Q: What does r²SCAN+rVV10 give for C₁₁H₂₀N₂O₃ in P1?
A: The average Bader charge of C is 0.42 e, the average Bader charge of H is 0.08 e, the average Bader charge of O is -1.27 e and the average Bader charge of N is -1.21 e.